DFT results

rhombohedral Ba₄ThO₆ (R-3c, no. 167)
functional: r²SCAN
elongation of the equilibrium crystal habit: 1.307
equilibrium morphology flatness: 1
largest {hkl} Wulff area fraction: 41 %
area-weighted mean surface energy from the Wulff construction: 0.63 J m⁻²
nanoparticle formation energy (size 5 nm): -2.986 eV atom⁻¹
ECS sphericity: 0.94